First-principles data

According to r²SCAN, Cu on Ga's site in β-Ga2O3 (C2/m) (on the 4i site with 6 O neighbours at a mean 2.00 Å) (remark: this charge state isn't settled) has a Cu–O nearest-neighbour bond length for charge +2 of 1.88 Å and an off-center distance of the Cu dopant, charge state +2 of 0.06 Å.
At the transition-state theory on ωB97M-V//r²SCAN+rVV10 with a CCSD(T) cluster correction level, the reaction PH3(g) + H* → PH2* + H2(g) (exchange with a surface group; the two bonds swap partners) at a surface Si atom at a step's edge on H-covered Si(001)-2×1 with unrebonded SB steps (4.73 nm² cell) (remark: not checked against measurements) shows a log₁₀ of the rate of crossing the barrier from the gas, per free site, in s⁻¹, at p = 1 Torr and T = 400 °C of -15.1, a log₁₀ of the rate of crossing the barrier from the gas, per free site, in s⁻¹, at p = 1 Torr and T = 600 °C of -11.0, a log₁₀ of the rate of crossing the barrier from the gas, per free site, in s⁻¹, at p = 1 Torr and T = 800 °C of -8.3, a log₁₀ of the rate of crossing the barrier from the gas, per free site, in s⁻¹, at p = 1 Torr and T = 1000 °C of -6.5 and a log10 of the rate constant in s⁻¹ from the adsorbed state at 400 °C of -7.9.
At the RPBE level, the Σ27 (552)[1-10] symmetric tilt grain boundary in bcc W (remark: the same calculation in r2SCAN missed its lab check) shows a grain boundary energy per unit area of 2.540 J/m^2.
According to RPBE-D3//r²SCAN+rVV10, AlCl3 adsorbed on silanol-terminated α-cristobalite SiO2(101), 4.9 single (non-geminal) silanols per nm² (not dissociated, surface concentration 0.61E14 cm-2) (remark: the same calculation in r2SCAN+rVV10 missed its lab check) has an adsorption energy relative to ½ Al2Cl6 of -0.81 eV.
At the PBE0-D3(BJ)/SMD//B3LYP-D4 with no outer waters level, [Sr(H2O)9]²⁺(aq) + F⁻(aq) ⇌ [SrF(H2O)7]⁺(aq) + 2 H2O (remark: the same calculation in ωB97M-V/SMD missed its lab check; the method's mean absolute error on like measurements is 8.8 log units) shows a log K for binding at 25 °C of 11.9.
At the r²SCAN level, an O atom (bonded to 1 In, 1 Ga and 2 Zn; to 1 In, 1 Ga and 1 Zn without the defect; 3.09 Å from the defect) at interstitial H (charge -1; as H on metal; nearest metals Ga at 1.6 Å, Ga at 2.0 Å, In at 2.6 Å, Zn at 3.5 Å and Zn at 3.5 Å) in amorphous InGaZnO4 quenched at 270 K/ps (remark: not checked against measurements; a learned potential made the glass; usually not the lowest form at this charge; without the cell's charged background, about 0.2 eV higher per unit of positive charge; with the core hole its sign may differ) shows an initial-state contribution to the O 1s binding energy shift from the average over O atoms in the defect-free film of 0.09 eV and an initial-state O 1s core-level binding energy shift relative to the same atom in the defect-free structure of 0.42 eV.
At the rev-vdW-DF2 level, cleavage of a bond to H in SiH2OCH(CH2N(CH3)2)(CH3)* forming SiHOCH(CH2N(CH3)2)(CH3)* and H* on nickel (111) shows a dTS(Si-H), breaking bond of 2.05 Å, a modulus of the imaginary harmonic frequency of the transition structure on a rigid slab of 506 cm^-1 and a q_Bader(ads) at the TS of 0.42 e.
At the r²SCAN with a full core hole level, an O atom (neighbours Ga at 1.80 Å (which has 4 O), In at 2.16 Å (6 O), In at 2.18 Å (5 O); 2.98 Å from the defect) at an O vacancy (charge +2; the missing O was bonded to 2 In and 1 Ga; nearest metals In at 2.5 Å, In at 2.6 Å, Ga at 2.9 Å, Ga at 3.1 Å and In at 3.5 Å) in amorphous In-Ga-O with In:Ga = 3:1 (1 eV smearing, energy calibration from the experimental ZnO peak position) (remark: such values missed their lab check; a learned potential made the glass) shows a leading-edge position of the O K-edge XAS at σ_abs = 0.25 Mb of 531.44 eV, an O K-edge XAS centroid (528–548 eV) of 538.38 eV, an O K-edge XAS peak position (1st of 4 peaks) of 533.4 eV, an E_peak (O K-edge XAS, 2nd of 4 peaks) of 536.2 eV, an O K-edge XANES peak position (peak 3 of 4) of 537.9 eV and an energy of the 4th of 4 peaks in the oxygen K-edge X-ray absorption spectrum of 540.3 eV.
At the CCSD(T)//ωB97X-D3(BJ) level, dissociative electron ionisation of an isolated CaBr molecule (products: Ca, Br⁺, 2 e⁻) (remark: not checked against measurements) shows a thermodynamic energy threshold E_thr at 0 K of 15.14 eV.
At the r²SCAN+rVV10 level, a slab model of the orthorhombic Pca21 HfO2 (001) surface (free-standing, 6 cation layers) (polar axis c, 1×2 cell, with 2 × (OH⁻ added on the positive face and H⁺ added on the negative face), doped with 1 Ta for Hf and 1 N for O per 52 Å² cell, dopants in the outermost cation layer at the polarization's negative face) (remark: not checked against measurements; includes a lasting rearrangement of the host) shows a shortest Ta–N distance of 4.58 Å and a mean bond-vector change far from the dopant atoms of 0.02 Å.
According to rev-vdW-DF2, H2O on clean Re(0001) (not dissociated, surface concentration 0.95E14 cm-2) has a shortest O-Re bond length between adsorbate and surface of 2.34 Å.
At the harmonic transition-state theory on RPBE//rev-vdW-DF2 level, SiClN(CH3)2* → N(CH3)2* + SiCl* on Si-terminated RhSi(011) (MnP type, lattice parameters b < a < c) shows a decadic logarithm of the forward rate coefficient in s⁻¹ at 200 °C of 9.6, a decadic logarithm of the forward rate coefficient in s⁻¹ at 300 °C of 10.3 and a decadic logarithm of the forward rate coefficient in s⁻¹ at 400 °C of 10.8.
At the RPBE level, O diffusion along the bcc Mo Σ3[1-10](112) STGB (remark: the same calculation in r2SCAN missed its lab check; the saddle lies below the minimum in this method, so it's no true barrier) shows an activation energy difference relative to bulk diffusion, along the easiest direction of 0.95 eV and an Ea,gb(min) − Ea,bulk + ΔE_seg of -0.53 eV.
According to DFT-LDA, La-doped wurtzite Al0.67Sc0.33N with La on 16.7% of cation sites ((0001) film, in-plane biaxial strain +2%, a single quasi-random Al24Sc16La8N48 configuration) (remark: not checked against measurements) has an ε11^S (static, ⊥ c) of 14.01 and a static dielectric constant along c at fixed strain of 18.73.
At the r²SCAN-D4//PBE0-D3(BJ) level, the gas-phase reaction [Cd(NEt2)2]2 → 2 Cd(NEt2)2 (remark: not checked against measurements) shows a 298 K dissociation enthalpy of 129.9 kJ mol⁻¹.
At the r²SCAN ΔSCF on r²SCAN+rVV10 geometries level, a C atom (bonded to O and 2 C, and to Ru of the surface; C-O 1.39 Å, C-C 1.47 to 1.52 Å, C-surface Ru 2.19 Å) of intact adsorbed hexafluoroacetylacetone (enol) on uncovered (0001) face of ruthenium (adsorbed at an areal density of 0.99/nm²) (remark: its lab check passed, but had no case like this) shows a C 1s core-level binding energy relative to EF (calibrated against one experimental peak) of 285.23 eV.
At the PBEsol on r²SCAN geometries level, Li replacing Al (LiAl) in cubic Al3Sc (No. 221) (chemical potentials bounded by the elemental phases or spontaneous vacancy formation, competing compounds not considered) (remark: not checked against measurements) shows a defect formation energy of dissolved Li, Al-rich chemical potentials, bulk Li reference of 0.31 eV and a defect formation energy of dissolved Li, Sc-rich chemical potentials, bulk Li reference of -0.32 eV.
According to HSE, nitrogen substituting for oxygen in amorphous indium gallium zinc oxide (In:Ga:Zn = 1:3:2) (O position with first-shell Ga at 1.84, 1.85 Å and Zn at 1.99 Å in the undefected host, EF at the CB minimum, (1/2)N2 and (1/2)O2 as energy references) (remark: a learned potential made the glass; not checked against measurements, and a related check on crystals missed; a single hole may be bound too weakly; one site in one model) has a formation energy in charge state 0 of 4.53 eV.
At the r²SCAN level, W substituting for Si at the coincidence interface of tetragonal WSi2(110) with Ta-terminated WC-type TaN(0001) (most stable site, one antisite atom per 0.71 nm², matched at 4:9 surface cells, rotated by 0.2°, TaN strained by 3.1% and 2.3%) (remark: an idealized interface, with no sites tried inside the TaN) shows a nearest-neighbor W-Si distance from the antisite atom of 2.56 Å, a nearest-neighbor W-Ta distance from the antisite atom of 2.66 Å, a nearest-neighbour W-W distance of the antisite atom of 2.66 Å, a Bader partial charge of the W antisite defect atom of -0.06 e and a Voronoi atomic volume of the antisite W atom of 14.9 Å3.
At the r²SCAN+rVV10 level, polar orthorhombic (Pca21) ZrO2 with Sr on 6.25% of the cation sites and compensating vacancies on 3.12% of the O sites ((111) film at -2% biaxial strain, one quasi-random Zr30Sr2O62 cell, single domain, axis 1 the long one and 3 along the polarization as counted from fluorite) (remark: not checked against measurements) shows an elastic constant C44 of 77 GPa, an elastic constant C55 of 73 GPa and an elastic constant C66 of 92 GPa.
At the r²SCAN-D4//ωB97X-D3(BJ) level, the gas-phase reaction Si(OCH3)3(CH2CH2CH3) + SiF(OSiH3)3 → SiF(OCH3)2(CH2CH2CH3) + Si(OCH3)(OSiH3)3 (second reactant: a molecular model of a fluoride; surface modeled: silica) (remark: not checked against measurements) shows an enthalpy of reaction at 298 K of -10.5 kJ mol⁻¹.
At the LC-ωPBE-D3(BJ)/SMD//B3LYP-D4 level, Si–O bond scission in aqueous Si(OSiH3)(OH)2-OSiH3, a molecular model of SiO2, by H2O with the aid of H3PO4 (with 3 extra explicit water molecules and 1 M etchant, via an associative route) (remark: this method missed its lab check; in ωB97M-V/SMD it lies below a neighboring minimum, so is no barrier from that side) shows a free energy of the second transition state (2 hydrogen transfers) with respect to the isolated reactants at 25 °C of 75.2 kJ mol⁻¹ and a G_rel of the 3rd TS (Si–O bond scission with H transfer, T = 25 °C, zero at isolated reactants) of 80.1 kJ mol⁻¹.
According to r²SCAN, N on S's site in 2H-MoS2 (P63/mmc) (2H polytype, at the measured lattice, charge 0, C3v symmetry, local vibrational mode: the 3rd highest of 3, mostly of atoms other than the defect's N, in a phonon gap) (remark: its lab check passed, but had no case like this) has a harmonic wavenumber of 252 cm^-1.
At the harmonic transition-state theory on RPBE//rev-vdW-DF2 level, Ni(CH3N(CH2)CH2CH2N(CH3)CH3)* dissociating to Ni* + CH3N(CH2)CH2CH2N(CH3)CH3* on NiSi(111) terminated by both Ni and Si (remark: the surface itself rearranges; a lower minimum than the products' lies just after the saddle) shows a log10 of the reverse reaction rate per site in s⁻¹ at unit coverages and 300 °C of 11.1.
According to B2GP-PLYP-D3(BJ)//ωB97X-D3(BJ), gaseous NiMe2 (name: dimethylnickel) (remark: a ground state's spin is unsure) has a S–T gap E_singlet − E_triplet (without ZPVE) of -0.52 eV.
According to ωB97M-V/C-PCM//B3LYP-D4, the aqueous cleavage of the Si-O bond of Si(OH)F2-OSiH3 (a cluster model of SiO2) by HCl (3 further explicit waters, etchant at 1 mol/L, its parts already together, associative path) (remark: this method missed its lab check; the change with temperature is unreliable) has a log10(k_Eyring/s⁻¹) per bond at 80 °C with 1 mol/L pre-associated etchant of -0.7.
According to r²SCAN, N on O's site next to a vacancy of O in wurtzite ZnO (P63mc) (charge +1) has an O Bader charge (one atom, 4.0 Å from the defect center) of -1.27 e, a mean QTAIM charge q(O) of 2 atoms 4.3 Å from the centre of the defect of -1.26 e, a Zn Bader charge (one atom, 4.6 Å from the defect center) of 1.28 e and a mean QTAIM charge q(O) of 2 atoms 4.6 Å from the centre of the defect of -1.26 e.
According to r²SCAN+rVV10, a single Mo atom on free-standing graphene with a 3-atom vacancy cluster (trivacancy) (remark: this method missed its lab check; may not be converged) has a saddle-point energy for permeation relative to the free atom of -7.48 eV, a saddle-point energy for Mo permeation through the sheet, relative to bulk Mo of -1.49 eV and a transition-state energy for passing through the sheet, relative to an adatom on the pristine sheet of -7.19 eV.
At the r²SCAN+rVV10//PBE0-D3(BJ) level, the gas-phase reaction WO2Br2 → WO2Br + Br (remark: not checked against measurements) shows a reaction enthalpy at 298 K of 395.4 kJ mol⁻¹.
At the PBEsol (partly with r²SCAN force constants) + T-matrix and Boltzmann transport level, F on P's site in zinc-blende BP (F-43m) (charge +1, 1 unpaired electron, F relaxed off the site, no free-carrier scattering, 1e20 defects/cm³) (remark: the same calculation in r2SCAN missed its lab check on dopants that give free carriers; leaves out scattering by the defect's spin or reorientation; from a small supercell, whose images affect the defect strongly) shows a lattice thermal conductivity suppression (1 − κL/κL,0) at 300 K of 74 % and an increase in thermal resistivity at 300 K of 5.8 m K/kW.
According to r²SCAN + a Boltzmann size-effect model, CrB-type CaSi (No. 63) (J ∥ [100] on (001), single crystal, Fuchs-Sondheimer-type diffuse surfaces with p = 0) (remark: not checked against measurements; its bulk resistivity comes from a calculation that missed its lab check) has a 295 K resistivity of a square nanowire, 5 nm × 5 nm cross-section of 91.2 micro-ohm cm, a 295 K resistivity of a square nanowire, 10 nm × 10 nm cross-section of 65.4 micro-ohm cm and a 295 K resistivity of a square nanowire, 20 nm × 20 nm cross-section of 52.1 micro-ohm cm.
According to PBEsol on rescaled r²SCAN geometries, an isolated 0.21 nm thick (001) slab of orthorhombic TiSi2 (No. 70) (1 atomic layer thick, axes chosen so that a < b < c) (remark: not checked against measurements) has a formation energy per atom relative to the parent bulk crystal at 0 K of 1.766 eV atom⁻¹ and an excess energy per unit nominal surface area at 0 K of 2.17 J/m^2.